Simulation summary

## Mg at the Σ9 (114)[1-10] symmetric tilt grain boundary in bcc Mo, one solute atom per 0.84 nm²
r2SCAN results
remark: not checked against measurements
surface segregation energy from a substitutional site in bulk Mo, solute at its most stable site on either fracture surface (negative if bound): -2.08 eV

## Ti at the coincidence interface of Mo(110) with Ti-terminated TiN(111), one solute atom per 0.98 nm², matched at 14:13 surface cells, rotated by 0.8°, TiN strained by 0.2% and -2.7%
r2SCAN results
remark: not checked against measurements; an idealized interface, with no sites tried inside the TiN
free-surface segregation energy of a solute from a substitutional site in bulk Mo to the TiN fracture surface (negative if bound): 1.39 eV

## titanium at the coincidence-lattice interface of molybdenum (110) with the nitrogen-terminated (0001) face of WC-type TaN, A = 1.05 nm² per solute, coincidence lattice of 15:14 surface meshes, azimuthal rotation 0.4°, TaN strained by 1.4% and -0.7%
r2SCAN results
remark: not checked against measurements; an idealized interface, with no sites tried inside the TaN; the fracture surfaces are metastable
E_seg^FS, solute from a bulk substitutional site in Mo to the Mo fracture surface (negative = binding): -0.16 eV